Within r²SCAN, ScInCd2Al2O8 [Pm] (P = 3 GPa) is found to have a volume per atom of 11.8 A^3/atom. tetragonal ZrO2 ((001) biaxial strain, ε = +1%) was studied in GW (G₀W₀@PBE), where its theoretical minimum vertical band gap equals 5.399 eV. Experimentally, ZrO2 (tetragonal, P42/nmc) has a smallest direct gap of 5.87 eV (film, nanostructure, 5 nm layers in Al2O3 nanolaminate, Al2O3 absorption subtracted, optical transmission and reflection). Within PBE+U, FeVO2F4 [P3_1] is found to have a volume per atom of 13.6 A^3/atom. Within GGA-PBE, NiFe [R-3m] is found to have a density of states within about 0.2 eV of the Fermi energy of 0.898 states/eV per atom, an average band velocity magnitude at EF of 3.466 10⁵ m/s, a degree of spin polarisation around EF of -46.27 % and a largest local magnetic moment (spin contribution) of 2.421 μB. When Fe0.5Ni0.5 (alloy, Fm-3m) is measured, the ordered moment is 2.6 μB (for Fe, neutron diffraction and magnetometry). Within LDA, Mn2P2O7 [P2_1/c] ((001)-plane biaxial strain: +1.6%, cell clamped out of plane) (remark: not the ground state) is found to have a nearest-neighbor distance averaged over all atoms of 1.639 Å, a shortest Mn–neighbor distance in the first coordination shell of 2.095 Å and a largest Mn–ligand distance in the first coordination shell of 2.279 Å. Al7N2P3As2 [Cm] was studied in GFN1-xTB (tight binding) (remark: without LO-TO splitting), where its highest Γ-point phonon frequency equals 491 cm^-1. NaCl-type VH was studied in LDA (VWN), where its density of states within about 0.2 eV of the Fermi energy equals 0.807 states/eV per atom and its average band velocity magnitude at EF equals 3.060 10⁵ m/s. Within PET-OMAD-S (machine-learned potential), BaCuRuAs2 [I-4m2] ((001) biaxial strain, ε = +1%) is found to have a volume per atom of 20.7 A^3/atom. Li2SiO3 [Cmc2_1] ((001) biaxial strain, ε = -2.4%) was studied in GGA-PBEsol, where its effective mass of electrons equals 0.56 mₑ. CSi3 [R3m] was studied in GGA-PBEsol, where its volumetric mass density equals 2.802 g/cc, its nearest-neighbor distance averaged over all atoms equals 2.042 Å, its unit-cell edge length a equals 3.327 Å, its lattice parameter c equals 35.71 Å and its ⟨d⟩ from the C site to its 4 NNs equals 1.975 Å. Within GGA-PBEsol, Sn4S2SeTe [C2/m] ((100) biaxial strain, ε = +0.5%) is found to have a theoretical bandgap of 0.00 eV. Within GGA-PBEsol, Mg2Pb2TeSe3 [R3m] is found to have a volume per atom of 33.8 A^3/atom. Cs2K3AgO2Te [P-4m2] was studied in r²SCAN (remark: doubtful), where its mh* (harmonic average over directions) equals 1.520 mₑ. An isolated sheet of HfSnS4 (uniaxial strain of +3% parallel to the shortest primitive vector) was studied in GGA-PBEsol, where its theoretical bandgap equals 0.38 eV. Within r²SCAN, ordered PdSn0.5Si0.5 [Pmn2_1] is found to have a volumetric mass density of 8.735 g/cc, a nearest-neighbor distance averaged over all atoms of 2.540 Å, a unit-cell edge length a of 3.498 Å, a b of 6.226 Å, a lattice parameter c of 6.278 Å and a ⟨d⟩ from the Pd site to its 9 NNs of 2.727 Å. Cd2HfPbO6 [I4/m] was studied in HSE06@PBE, where its theoretical bandgap equals 1.95 eV. Cd4TeSSe2 [P3m1] ((0001) biaxial strain, ε = +3%) was studied in Stillinger-Weber (force field), where its ΔE vs. the undeformed cell equals 15.73 meV atom⁻¹ and its average in-plane stress (tensile positive) equals 2.891 GPa. AuBiMo2O6 [Pmm2] was studied in GGA-PBEsol, where its volume per atom equals 12.9 A^3/atom. Within CHGNet 0.3.0 (machine-learned potential), Mn2NiO3 [P-3m1] (-2.4% uniaxial strain along [0001], other dimensions held) is found to have a ΔE vs. the undeformed cell of 3.180 meV atom⁻¹ and a uniaxial tensile stress (negative in compression) of -3.826 GPa. Within GGA-PBE, YB6 [Pm-3m] is found to have a unit-cell edge length a of 4.098 Å, a volumetric mass density of 3.710 g/cc and a nearest-neighbor distance averaged over all atoms of 1.827 Å. In the lab, it shows a = 4.1 Å (cubic) and a density of 3.7 g/cm³. ZrTi2V2N5 [Immm] ((001) biaxial strain, ε = +0.5%) was studied in GGA-PBE, where its unit-cell edge length a equals 3.046 Å, its b equals 4.327 Å, its lattice parameter c equals 15.00 Å, its volumetric mass density equals 6.028 g/cc, its nearest-neighbor distance averaged over all atoms equals 2.098 Å and its shortest Ti–neighbor distance in the first coordination shell equals 2.078 Å. PtIrSi [F-43m] was studied in LDA, where its theoretical bandgap equals 0.00 eV. SnGeSi2O8 [Pmmm] (+0.8% [010] uniaxial strain) was studied in rigid-ion Morse (force field), where its ΔE vs. the undeformed cell equals 0.856 meV atom⁻¹ and its uniaxial tensile stress (negative in compression) equals 3.559 GPa. HgSiN2 [P3m1] was studied in MACE-MPA-0 (machine-learned potential), where its C11 equals 194.9 GPa, its C12 equals 67.85 GPa, its C13 equals 127.5 GPa, its C33 equals 421.6 GPa and its C44 equals -0.32 GPa. Within GGA-PBE, Cu7In3 [C2] (on the lattice of Ag7In3) is found to have a nearest-neighbor distance averaged over all atoms of 2.651 Å and a ⟨d⟩ from the Cu site to its 12 NNs of 3.020 Å. Within GGA-PBEsol, TaNb3P4 [C2] (+2% uniaxial strain along [100], other dimensions held) is found to have a nearest-neighbor distance averaged over all atoms of 2.522 Å, a shortest P–neighbor distance in the first coordination shell of 2.520 Å and a largest P–ligand distance in the first coordination shell of 2.567 Å. Within HSE06@PBE, K2PtH6 [Fm-3m] is found to have a theoretical minimum vertical band gap of 5.084 eV. Ta2NiS5 [Cmcm] ((010)-plane biaxial strain: +1%, cell clamped out of plane) was studied in PBE+D3(BJ), where its ΔE vs. the undeformed cell equals 2.259 meV atom⁻¹ and its average in-plane stress (tensile positive) equals 1.792 GPa. VSnS4 [P3m1] ((0001)-plane biaxial strain: +1%, cell clamped out of plane) was studied in LDA, where its theoretical bandgap equals 0.00 eV. Within rev-vdW-DF2, ordered W0.25Mo0.75Te2 [Pmm2] (+1% [100] uniaxial strain) is found to have a mh* (harmonic average over directions) of 1.461 mₑ, a ΔE vs. the undeformed cell of 0.857 meV atom⁻¹ and a uniaxial tensile stress (negative in compression) of 1.129 GPa. CoNi2Si6 [P-3m1] (-0.75% biaxial strain in the (0001) plane) was studied in GFN1-xTB (tight binding), where its volume per atom equals 14.3 A^3/atom. Within SCC-DFTB (tight binding), beta-tin Si [I41/amd] is found to have an aggregate compressional wave velocity VP of 9.562 km/s, a polycrystalline transverse sound velocity of 5.426 km/s and a ΘD (elastic) of 704.4 K. In experiments on Si (Fd-3m), the transverse speed of sound is 5.4 km/s. In experiments on Si (diamond structure, Fd-3m), the longitudinal speed of sound is 8433 m/s, or 8.433 km/s. In experiments on Si (diamond type, Fd-3m), the Debye temperature is 625 K.